Pt$_{2}$PdSi [Cmcm, #63] was studied in DFT-r2SCAN, where its Pt-site V$_{zz}$ equals 8.44 ×10²¹ V/m² and its EFG asymmetry parameter η at the Pt site equals 0.99.
Within r²SCAN0, cubic FeV$_{2}$O$_{4}$ is found to have a lattice parameter a of 8.438 Å. Experimentally, it has a = 8.485 Å (cubic).